Q: What does PBEsol give for a (110)-oriented film of PtMnSb (roughly 11 angstroms thick)?
A: The work function is 4.63 eV.

Q: What does AM05 give for a WTa2Si6(001) slab (space group C222, No. 21) (13.1 Å thin film)?
A: The work function is 3.87 eV.